nitrogen interstitial at the Σ75 asymmetric grain boundary (3 -4 0)/(2 -11 10) in face-centered cubic copper, misorientation angle 52.2°, site ranked 47 of 90 from the most stable by a learned potential, 1.04 solute atoms per nm² by RPBE (remark: not checked against measurements; may depend on the cell's size) → segregation energy E_seg, referenced to the lowest-energy site in bulk Cu (negative means segregation is favorable) -0.25 eV